r2SCAN predicts that Cl on S's site next to interstitial H in zinc-blende ZnS (F-43m) (charge 0, atom: S with 4 Zn at 2.31 to 2.33 Å, 2.9 Å from the defect) has a S Bader charge q (ground state) of -0.94 e and a change in S Bader charge relative to the perfect crystal of 0.00 e.